compound; space group; system; functional; cubic anharmonic force as a percentage of the harmonic force at classical thermal displacements; percentage share of four-phonon interactions in the scattering of heat-conducting phonons; coherence contribution to lattice thermal conductivity in percent
Sr5TeSe4; I4/m; at 300 K; r2SCAN+rVV10; 19; 14; 3